First-principles data

With r²SCAN, we obtain for Ga1 N1 Zr3 (#63) an intrinsic resistivity at 300 K of 33.0 μΩ cm.
Calculations on Ta4NbRh (Cmmm) with PBEsol+SOC yield an intrinsic resistivity at 300 K of 13.0 μΩ cm.
With PBEsol+SOC, we obtain for Bi1 Mg1 Pd1 (#216) an intrinsic resistivity at 300 K of 13.0 μΩ cm.
Calculations on Pt2 W1 (#71) with r²SCAN yield an intrinsic resistivity at 300 K of 16.0 μΩ cm.
Calculations on Al1 O1 Sc3 (#221) with r²SCAN yield an intrinsic resistivity at 300 K of 31.0 μΩ cm.
With r²SCAN, we obtain for SrMgPd (Pnma) an intrinsic resistivity at 300 K of 14.0 μΩ cm.
Calculations on As1 Ni1 Rh1 (#129) with r²SCAN yield an intrinsic resistivity at 300 K of 14.0 μΩ cm.
With PBEsol+SOC, we obtain for epsilon-HfH2 an intrinsic resistivity at 300 K of 15.0 μΩ cm.
Calculations on Ta8 W1 (#139) with r²SCAN yield an intrinsic resistivity at 300 K of 18.0 μΩ cm.
With r²SCAN, we obtain for β1-NiZn an intrinsic resistivity at 300 K of 3.8 μΩ cm.
Calculations on FeB-type TiSi (#62) with r²SCAN yield an intrinsic resistivity at 300 K of 21.0 μΩ cm. In the lab, TiSi (Pnma) shows a resistivity of 63 μΩ cm (orthorhombic).
With r²SCAN, we obtain for Ni1 P2 Zr1 (#129) an intrinsic resistivity at 300 K of 27.0 μΩ cm.